DFT results

formula; space group; case; theory; unit cell dimension a [Å]; c-axis lattice parameter [Å]; volumetric mass density [g/cm³]; mean nearest-neighbour distance [Å]; shortest B–neighbor distance in the first coordination shell [Å]; largest B–ligand distance in the first coordination shell [Å]
In3Ga2BN6; P3m1; at 5 GPa; PBE; 3.277; 16.19; 6.380; 1.911; 1.479; 1.479